Task: estimate the r2SCAN+rVV10 result for the reaction AlMe3 → AlMe2* + Me* (dissociative adsorption) on bare β-Si3N4(0001) (1.50 nm² cell).
Answer: vacuum-aligned highest occupied eigenvalue of the initial slab -6.21 eV and lowest unoccupied eigenvalue of the slab prior to the step (E_vac = 0) -3.34 eV

Task: estimate the r2SCAN result for a Ga atom (bonded to 4 O; 3.14 Å from the defect) at an O vacancy with one H 4.1 Å away (charge +1; as H on metal; the missing O was bonded to 3 Ga; the metals nearest to the vacant site are Ga at 2.2 Å, Ga at 2.6 Å, Ga at 2.9 Å, Ga at 3.1 Å and Ga at 3.1 Å) in amorphous In-Ga oxide (In:Ga = 1:5) (remark: not checked against measurements; a learned potential made the glass; without the cell's charged background, about 0.2 eV higher per unit of positive charge; with the core hole its sign may differ).
Answer: initial-state ΔBE(Ga 1s) vs. the Ga mean in the defect-free film 0.96 eV and Ga 1s binding energy shift without final-state effects, relative to the same atom in the absence of the defect 0.41 eV

Task: estimate the PBEsol on HSE06 geometries result for Te_O in c-In2O3 (charge +1, spin 1/2, about C1 symmetry) (remark: this charge is never the stable one).
Answer: total net spin on indium atoms 0.17 electrons, total net spin on oxygen atoms 0.56 electrons and total net spin on tellurium atoms 0.28 electrons

Q: What does r2SCAN give for an extra Mo atom in amorphous MgSiO3 (charge +1, mean over cells) (remark: a learned potential made the glass; an electronic state is unsure)?
A: The q_Bader(Mo) at the migration saddle is 0.97 e, the transition-state total magnetic moment for migration is 4 Bohr magnetons, the distance between Mo and the closest neighboring atom in the activated state of migration is 2.10 Å and the distortion energy of the amorphous matrix at the saddle point for migration is 2.01 eV.

Task: estimate the RPBE on rescaled rev-vdW-DF2 geometries result for S adsorbed on Si-terminated PtSi(011) (axes b < a < c, 1.3 S atoms/nm², most stable site) (remark: the same calculation in rev-vdW-DF2 missed its lab check on pure metals).
Answer: energy change on adsorbing one sulfur atom from gaseous H2S, leaving H2 in the gas phase (negative if energy is released) -0.61 eV

Task: estimate the rev-vdW-DF2 with HSE06 band edges result for Zn_In in cubic ordered In0.25Al0.75As (P-43m, No. 215) (an ordered alloy, with the pure elements as reservoirs) (remark: not checked against measurements).
Answer: defect formation energy with E_F halfway between the VBM and CBM -0.08 eV and equilibrium charge state for a mid-gap Fermi level -1 e

Q: What does HSE06 on r2SCAN geometries give for a Zn atom (bonded to 4 O; 3.12 Å from the defect) at an O vacancy holding one H (charge +1; as H on metal; the missing O was bonded to 4 Zn; nearest metals Zn at 1.9 Å, Zn at 2.0 Å, Zn at 2.1 Å, Zn at 3.1 Å and Zn at 3.1 Å) in amorphous In-Zn oxide (In:Zn = 1:5) (remark: such values missed their lab check; a learned potential made the glass)?
A: The ⁶⁷Zn C_Q is 21.7 MHz.

Q: What does HSE06 ΔSCF on r2SCAN+rVV10 geometries give for a C atom (in C8H21N2Si; bonded to 3 H and C; one of 6 alike) of reacted SiH2(NHtBu)2 (split into C8H21N2Si (on Si) and H (on Si)) on clean Si(100)-p(2×2) surface with asymmetric dimers (coverage 0.42 per nm²) (remark: its lab check passed, but had no case like this; other products may be lower)?
A: The C 1s binding energy (referenced to the vacuum level of the adsorbate-free surface, calibrated to one measured line) is 289.99 eV.

Q: What does HISS give for a near-interface V_Ge for HfO2/SiO2 on Si0.75Ge0.25(001) with the in-plane lattice constant of Si (4.5 Å into the Si0.75Ge0.25 from interface 4, the lower (001) face of Si0.75Ge0.25 against SiO2, at a site bonded to 1 Ge + 3 Si) (remark: one site in one model; shallow levels aren't counted; a nearby site is lower; a lower state of another sort isn't counted)?
A: The energetically favoured charge state with E_F at the top of the Si0.75Ge0.25 valence band is 1 e and the stable charge q at the Si0.75Ge0.25 conduction-band edge Fermi level position is -2 e.

Task: estimate the transition-state theory on rev-vdW-DF2 on r2SCAN+rVV10 geometries result for one HF molecule in borosilicate glass (Si30B8O72 model, Si:B = 15:4) (remark: not checked against measurements; the glass is a bond-switching model; may hold only below about 10^3 Pa; uncertain by an order of magnitude or more; a real film may be far more permeable; in some cells one of the path's saddles is unconfirmed, so the barrier may be too low).
Answer: median log10 gas permeability over 5 cells (mol·m⁻¹·s⁻¹·Pa⁻¹, dilute limit, 25 °C) -18.0

Q: What does DD-RSH-CAM give for Bi_Se in cubic ordered Mg0.125Zn0.875Se (F-43m, No. 216) (an ordered alloy, on the 16e site with 4 Zn neighbours at a mean 2.47 Å) (remark: a charge may not be stable; this method missed its lab check)?
A: The most positive stable charge state is 3 e.

Q: What does DD-PBE0 give for an O vacancy holding one H in amorphous In-Ga-Sn oxide (In:Ga:Sn = 1:1:1) (mean over sites, Fermi level at the conduction band minimum, against ½O2 and ½H2) (remark: a learned potential made the glass; not checked against measurements; some of its traps are shallow in r2SCAN, and may ionise in a larger cell; at some sites another trap is over 1 eV lower)?
A: The formation energy at charge -1 is 4.44 eV.

Q: What does ωB97M-V//ωB97X-D3(BJ) give for the gas-phase conversion of SiCl(CH3)3 to Si(CH3)3(SCH3) via protonolysis by CH3SH with release of HCl?
A: The Eckart tunneling coefficient of the highest-lying transition state at 100 °C is 1, the Eckart tunneling coefficient of the highest-lying transition state at 200 °C is 1, the Eckart tunneling coefficient of the highest-lying transition state at 300 °C is 1 and the Eckart tunneling coefficient of the highest-lying transition state at 400 °C is 1.

Task: estimate the LAK on r2SCAN geometries result for an O atom (bonded to 2 In and 2 Zn; 3.07 Å from the defect) at interstitial H (charge -1; as a hydroxyl; nearest metals Zn at 2.5 Å, Zn at 2.7 Å, In at 2.8 Å, In at 2.8 Å and In at 3.0 Å) in amorphous In-Zn mixed oxide with a molar In-to-Zn ratio of 1:1 (remark: such values missed their lab check; a learned potential made the glass; it may ionize in a larger cell; metals trap two of the electrons, and in HSE06 such forms are almost never as stable as charge +1).
Answer: C_Q(¹⁷O) -2.01 MHz

Q: What does G0W0@ωB97X-D3(BJ)//ωB97X-D3(BJ) give for gaseous Ni(OH) (name: hydroxonickel) (remark: not checked against measurements)?
A: The ionisation energy of occupied level 13, counted from the highest, degenerate levels grouped is 28.8 eV.

Q: What does HSE06 give for Al on Hf's site next to Y on Zr's site in HfZrO4 (Pc) (polar orthorhombic phase, Hf and Zr in alternate (001) planes, charge -1, spin 1/2, about C1 symmetry, nucleus: O with 2 Hf at 2.02 to 2.22 Å and 1 Zr at 2.18 Å, 2.59 Å from the atom with the most spin) (remark: this charge is never the stable one)?
A: The smallest-magnitude principal value of the ¹⁷O hyperfine tensor is -2.50 MHz, the ¹⁷O HFC principal value A_ii (second largest in magnitude) is -2.77 MHz, the ¹⁷O A-tensor eigenvalue of largest magnitude is -40.1 MHz and the core-polarization contribution to the ¹⁷O isotropic hyperfine coupling constant is 10.5 MHz.

Task: estimate the HSE06-D3(BJ)//r2SCAN+rVV10 result for the ligand transfer F* + CH3COCl → Cl* + CH3COF, which hands Cl to a top Ga atom (originally bonded to 3 F and 2 O) on fluorinated β-Ga2O3(010) with 11.6 F/nm² (1.37 nm² cell) (remark: not checked against measurements; the surface is metastable, as it has a lower form).
Answer: E_ads before reaction (negative = bound) -1.10 eV

Q: What does PBEsol give for the band of the Si-O stretch of OH bonded to Si (mixed with the motion of the slab's own bonds; the lower in wavenumber of 2 such; 2 modes per cell) at the reacting site before the step O-H* + O-HfBr3* → (O)2HfBr2* + HBr (earlier: HfBr4 binds at O-H and loses Br as HBr) on OH-terminated amorphous SiO2 (4.1 OH nm⁻²) (1.5 nm² cell) (remark: not checked against measurements; one small patch, and a learned potential made the glass; rough, from few k-points)?
A: The integrated IR absorption intensity per cell, summed over both in-plane polarisations is 190 km/mol.

Q: What does rev-vdW-DF2 give for the GaN(10-10)-supported Ti_3 cluster (bare support) (lowest form found, unreacted with the surface) (remark: the same calculation in r2SCAN+rVV10 missed its lab check; the intact adatom is only metastable; rests on an intact structure that is metastable against reacting with the surface)?
A: The E_b/n relative to isolated adatoms (positive = attractive) is 0.06 eV.

Q: What does HSE06 give for Ni on Si's site near the interface of pseudomorphic Si0.75Ge0.25 on Si(001) (2.1 Å into the Si0.75Ge0.25 from interface 1, at a site bonded to 4 Si) (remark: one site in one model; this method missed its lab check)?
A: The A_iso(61Ni) of the atom with the highest spin population, q = -1 is 32.7 MHz.

Task: estimate the r2SCAN result for Rh diffusing by the vacancy mechanism in hexagonal NbSi2 (P6222, No. 180) (on Nb's site, paired with a vacancy of Nb) (remark: not checked against measurements).
Answer: solute–vacancy binding enthalpy at 0 K (positive when the pair is bound) 0.37 eV

Task: estimate the harmonic transition-state theory on optB88-vdW//rev-vdW-DF2 result for the reaction Mo((CH3)3CN)2(N(CH3)2)2* → Mo((CH3)3CN)2(CH3NCH2)(N(CH3)2)* + H* on Mo(110) precovered with 2.3 (CH3)3CN per nm² (1.75 nm² cell) (remark: the same calculation in rev-vdW-DF2 missed its lab check on clean surfaces' barriers; may be too fast, as any rise to the separated fragments isn't counted).
Answer: log10(k_1/s⁻¹), forward step, T = 200 °C 6.9, log10(k_1/s⁻¹), forward step, T = 300 °C 7.9 and log10(k_1/s⁻¹), forward step, T = 400 °C 8.6

Q: What does rev-vdW-DF2 give for SiH2I2 on Si-terminated tetragonal WSi2(112) in the presence of preadsorbed oxygen (12.9 × 10¹⁴ atoms/cm²) (1.24 nm² cell) (remark: the surface itself rearranges; it may split as it lands; may include a further rebuilding of the surface)?
A: The net Bader charge of the adsorbate is 0.22 e, the ΔWF on adsorption is -0.88 eV and the highest harmonic vibrational frequency of the adsorbate is 2215 cm-1.

Q: What does r2SCAN with HSE06 band edges + a polaron self-interaction correction give for Li_Al in cubic ordered In0.25Al0.75P (P-43m, No. 215) (an ordered alloy, in the growth that favours it most, with chemical potentials relative to the elements of -1.19 eV for Li and -1.38 eV for Al) (remark: not checked against measurements)?
A: The formation energy at the VBM for charge state -1 is 3.17 eV.